crystal & case & theory & remark & free-energy change ΔG from reactants to products at 25 °C [kJ mol⁻¹] \\
\hline
reaction CH$_3$C(O)OOH + SiH(NH$_2$)$_3$ → CH$_3$COOH + Si(OH)(NH$_2$)$_3$ in aqueous solution & non-ionized species at 1 mol·L⁻¹ in pure water, solvent not modeled explicitly & DLPNO-CCSD(T)/CBS//B3LYP-D4 plus ωB97M-V/SMD solvation & checked against only a few measurements & -458.5 \\